- hexagonal NaPO3NH3 in P63, N-on-O antisite, Δμ from equilibrium with the host's decomposition products: r2SCAN with HSE06 band edges defect formation energy at mid-gap 1.92 eV
- orthorhombic Sr2ZnO3 in Pnma, substitutional Cl on the O site, Wyckoff position 4c at (0.02, 0.25, 0.4), growth conditions giving the defect its lowest formation energy: r2SCAN with HSE06 band edges defect formation energy at mid-gap 0.92 eV
- rhombohedral Ba3(AsO4)2 in R-3m, substitutional Gd on the Ba site, under growth conditions most conducive to the defect, on the 3a site at (0, 0, 0): r2SCAN with HSE06 band edges defect formation energy at mid-gap 0.86 eV
- monoclinic ordered In0.25Ga0.75N in Cm, substitutional O on the N site, Wyckoff position 2a at (0.43, 0, 0.74), chemical potentials set by the host's decomposition phases: r2SCAN with HSE06 band edges (remark: further charges may be stable) defect formation energy at mid-gap -0.29 eV
- Ba5Si2N6 in P212121, S on N's site, site 4a at 0.14 0.56 0.56, in equilibrium with the phases into which the crystal would decompose: r2SCAN with HSE06 band edges (remark: further charges may be stable) defect formation energy at mid-gap 1.92 eV
- trigonal CaTiTeO6 in P312, substitutional Al on the Ti site, in the growth limit that most favours this defect: r2SCAN with HSE06 band edges defect formation energy at mid-gap 0.86 eV
- calcite-type ScBO3 in R-3c, substitutional Mg on the Sc site, in the growth limit that most favours this defect: r2SCAN with HSE06 band edges (remark: further charges may be stable) defect formation energy at mid-gap -0.15 eV
- wolframite-type MgWO4 in P2/c, Nb on W's site, in the growth that favours it most: r2SCAN with HSE06 band edges defect formation energy at mid-gap 0.55 eV
- orthorhombic ordered PbZr0.2Ti0.8O3 in Cmm2, substitutional Nb on the Zr site, in the growth limit that most favours this defect: r2SCAN with HSE06 band edges (remark: further charges may be stable) defect formation energy at mid-gap -0.38 eV
- orthorhombic Cd2BeO3 in Cmc21, Cd self-interstitial, in the growth limit that most favours this defect: r2SCAN with HSE06 band edges (remark: further charges may be stable) defect formation energy at mid-gap 1.17 eV
- orthorhombic SrAl2S4 in Fddd, substitutional Mn on the Al site, Wyckoff position 32h (0.08, 0.3, 0.25), at the chemical potential limit most favourable to the defect: r2SCAN with HSE06 band edges (remark: further charges may be stable) defect formation energy at mid-gap 0.07 eV
- orthorhombic BaGeOF4 in Pbcm, substitutional La on the Ba site, in the growth limit that most favours this defect: r2SCAN with HSE06 band edges (remark: further charges may be stable) defect formation energy at mid-gap 0.74 eV
- rhombohedral Y6WO12 in R-3, W-on-Y antisite, in the growth limit that most favours this defect: r2SCAN with HSE06 band edges defect formation energy at mid-gap -1.57 eV
- Ba2Bi2O7 in Imma, Mn on Bi's site, site 4b at 0 0 0.5, in equilibrium with the phases into which the crystal would decompose: r2SCAN with HSE06 band edges (remark: further charges may be stable) defect formation energy at mid-gap 2.02 eV
- monoclinic CdSO4·H2O in P21/c, H vacancy defect, 4e site at (0.43, 0.07, 0.3), most favorable growth conditions for the defect: r2SCAN with HSE06 band edges defect formation energy at mid-gap 0.98 eV
- rhombohedral Sr3WO6 in R-3, substitutional Cl on the O site, Wyckoff position 18f (0.03, 0.18, 0.41), at the chemical potential limit most favorable to the defect: r2SCAN with HSE06 band edges (remark: further charges may be stable) defect formation energy at mid-gap 0.14 eV
- rhombohedral ThNF in R-3m, F self-interstitial, in the growth limit that most favours this defect: r2SCAN with HSE06 band edges defect formation energy at mid-gap 0.92 eV
- monoclinic Y3ONS2 in C2/m, O-on-S antisite, 4i site at (0.22, 0, 0.15), under the growth conditions most favorable for the defect: r2SCAN with HSE06 band edges defect formation energy at mid-gap 1.36 eV
- CdGeP2 chalcopyrite, substitutional Mn on the Ge site, in the growth limit that most favours this defect: r2SCAN with HSE06 band edges defect formation energy at mid-gap 1.11 eV
- orthorhombic ZrO2 in Pca21, Ti interstitial defect, in the growth limit that most favours this defect: r2SCAN with HSE06 band edges (remark: further charges may be stable) defect formation energy at mid-gap 0.33 eV
- monoclinic Bi4Ti3O12 in Pc, substitutional Sn on the Bi site, under growth conditions most conducive to the defect, on the 2a site at (0.45, 0.25, 0.74): r2SCAN with HSE06 band edges defect formation energy at mid-gap 0.67 eV
- tetragonal Ba2ZnN2 in I4/mmm, Ba self-interstitial, in the growth limit that most favours this defect: r2SCAN with HSE06 band edges (remark: further charges may be stable) defect formation energy at mid-gap 1.98 eV
- BaWO4 in P21/c, N on O's site, site 4e at 0.22 0.73 0.55, in the growth that favours it most: r2SCAN with HSE06 band edges defect formation energy at mid-gap 2.20 eV
- hexagonal perovskite Ba5Ta4O15, substitutional La on the Ba site, 2d (1/3, 2/3, z) with z = 0.21, growth limit where the defect's ΔH_f is lowest: r2SCAN with HSE06 band edges (remark: further charges may be stable) defect formation energy at mid-gap -1.63 eV
- YAG (Y3Al5O12) in Ia-3d, substitutional Ta on the Al site, under growth conditions most conducive to the defect, on the 16a site at (0, 0, 0): r2SCAN with HSE06 band edges defect formation energy at mid-gap -1.17 eV
- Ge(SeO3)2 in P21/c, Al on Ge's site, in the growth that favours it most: r2SCAN with HSE06 band edges defect formation energy at mid-gap -0.18 eV
- antiperovskite K3OI, O vacancy defect, in the growth limit that most favours this defect: r2SCAN+rVV10 with HSE06 band edges (remark: further charges may be stable) defect formation energy at mid-gap 0.17 eV
- orthorhombic BaNb2O4 in Pbcm, substitutional S on the O site, Wyckoff position 4d (0.48, 0.65, 0.25), growth conditions most favorable for the defect: r2SCAN with HSE06 band edges defect formation energy at mid-gap 0.58 eV
- 2-MnP4 in P-1, substitutional As on the P site, 2i site at (0.3, 0.65, 0.42), under the growth conditions most favorable for the defect: r2SCAN with HSE06 band edges (remark: further charges may be stable) defect formation energy at mid-gap 0.32 eV
- Sr2VN3 in C2/c, S on N's site, site 8f at 0.22 0.34 0.37, in the growth that favours it most: r2SCAN with HSE06 band edges (remark: further charges may be stable) defect formation energy at mid-gap 1.13 eV
- rhombohedral Li7NbO6 in R3, substitutional Ti on the Nb site, in the growth limit that most favours this defect: r2SCAN with HSE06 band edges (remark: The perfect crystal gains by a distortion that a defect or a carrier set off in another calculation, so it is probably unstable at 0 K, and these numbers are for the undistorted form) defect formation energy at mid-gap 0.03 eV
- tetragonal Ba3Sn2O7 in I4/mmm, substitutional Sb on the Sn site, in the growth limit that most favours this defect: r2SCAN with HSE06 band edges (remark: further charges may be stable) defect formation energy at mid-gap -1.14 eV